HSE06+BSE predicts that KAuC2 in P42/mmc has a binding energy of the lowest direct exciton of 0.757 eV.

PET-OMat-S (machine-learned potential) gives Hf2CrN3 in Immm (remark: without LO-TO splitting) a top optical phonon of 577 cm⁻¹.